r2SCAN+rVV10 gives Sn3Se4 (C2/m) a color coordinate L* of 68, a CIE a* of -4, a yellowness (b*) of -4 and a colour coordinate C* (CIELAB) of 5.
DFT-r2SCAN predicts that HfPdAg (Cmcm) has a color coordinate L* of 72, a CIE a* of -2, a yellowness (b*) of 0.00 and a colour coordinate C* (CIELAB) of 2.
DFT-r2SCAN predicts that YPt4Ge12 (Im-3) has a color coordinate L* of 75, a CIE a* of 2, a yellowness (b*) of -8 and a colour coordinate C* (CIELAB) of 8.
DFT-r2SCAN predicts that Sc2ZnGa2 (P4/mbm) has a color coordinate L* of 77, a CIE a* of 1, a yellowness (b*) of 0.00 and a colour coordinate C* (CIELAB) of 1.
DFT-r2SCAN gives YPd4AuAl2 (I4/mmm) a color coordinate L* of 77, a CIE a* of -2, a yellowness (b*) of -1 and a colour coordinate C* (CIELAB) of 2.
DFT-r2SCAN predicts that Ca2Mg3Pt2Sn (Cm) has a color coordinate L* of 77, a CIE a* of 5, a yellowness (b*) of 3 and a colour coordinate C* (CIELAB) of 6.
DFT-r2SCAN predicts that V5Rh4Ir (P4/mmm) has a color coordinate L* of 85, a CIE a* of -1, a yellowness (b*) of 0.00 and a colour coordinate C* (CIELAB) of 1.
DFT-r2SCAN predicts that LaRuH5 (P21/m) has a color coordinate L* of 59, a CIE a* of -1, a yellowness (b*) of -5 and a colour coordinate C* (CIELAB) of 5.
DFT-r2SCAN predicts that Ni3Pd (I4/mmm) has a color coordinate L* of 88, a CIE a* of -3, a yellowness (b*) of 3 and a colour coordinate C* (CIELAB) of 4.
DFT-r2SCAN gives Rh7Zn (Fm-3m) a color coordinate L* of 92, a CIE a* of 1, a yellowness (b*) of 5 and a colour coordinate C* (CIELAB) of 5.
DFT-r2SCAN gives Ir2InB2 (I4/mmm) a color coordinate L* of 72, a CIE a* of -1, a yellowness (b*) of 0.00 and a colour coordinate C* (CIELAB) of 1.
DFT-r2SCAN gives Sc3Mg3Ag2 (Pmmm) a color coordinate L* of 77, a CIE a* of 1, a yellowness (b*) of 4 and a colour coordinate C* (CIELAB) of 4.
r2SCAN+U+rVV10 gives MnSbF2 (R-3m) a color coordinate L* of 76, a CIE a* of -10, a yellowness (b*) of -8 and a colour coordinate C* (CIELAB) of 13.
DFT-r2SCAN predicts that La2AgAu (Pmn21) has a color coordinate L* of 79, a CIE a* of 4, a yellowness (b*) of 10 and a colour coordinate C* (CIELAB) of 11.
DFT-r2SCAN predicts that La2IrPt (Amm2) has a color coordinate L* of 79, a CIE a* of 0.00, a yellowness (b*) of 0.00 and a colour coordinate C* (CIELAB) of 0.00.
DFT-r2SCAN gives NiRuP6 (C2/m) a color coordinate L* of 74, a CIE a* of 1, a yellowness (b*) of -2 and a colour coordinate C* (CIELAB) of 2.